Calculated properties

HSE06 on r2SCAN+rVV10 geometries run on vacuum-separated ZrO2 (001) slab containing 6 cation planes and constructed from the non-centrosymmetric orthorhombic structure (space group Pca2_1), NH-for-O substitution on both sides, 2 per side per 27 Å² cell, polar c-axis, sides named by the as-cut polarization direction (remark: not checked against measurements; the film left that phase as it relaxed, and what it became depends on the search; rough, as the bare film leaves this phase) finished: reaction energy relative to the bare film per O replaced by NH, with NH3 consumed and H2O released (negative if favorable) = 1.016 eV